Simulation summary

Fe2Pt3Cu2 (C2/m) was studied in DFT-r2SCAN, where its net moment equals 1.01 μB per atom.

Within DFT (LDA), Co3Si (Pm-3m) (spins alternating (111) planes) is found to have a net moment of 0.00 μB per atom.

Within DFT-r2SCAN, barium indium vanadium fluoride (BaInVF₆) (P3m1) (up-up-down spin configuration) is found to have a net moment of 0.07 μB per atom.

strontium yttrium iron oxide (Sr₂YFeO₆) (Fm-3m) was studied in DFT-PBEsol, where its net moment equals 0.30 μB per atom.